Computed values

Cr-Fe-Pt compound CrFePt₆ [P4/mmm] by PET-OMat-S (machine-learned potential) -> lowest zone-center optical phonon frequency (negative if imaginary) 74.23 cm⁻¹
TiMoS2Te2 [P-6m2] by optPBE-vdW -> cell volume per atom 23 Å3/atom